Within PBEsol + Landauer transport, the bcc W(110) / Ir2Si-terminated MnP-type IrSi(101) junction (bottom-up layer order, 15:4 surface-cell ratio, up to 2.4% applied strain, close-packed rows parallel) (remark: the same calculation in r2SCAN missed its lab check on sharp joins of pure metals; an idealized interface; may not be converged; a lower structure may exist) is found to have a RA product of 4.74 fΩ m², a mean electron reflectance for upward incidence from the lower W of 84.5 %, a mean electron reflection probability for incidence from the upper IrSi of 44.9 % and a Landauer conductance divided by cross-sectional area of 0.1365 ×10¹⁵ S/m².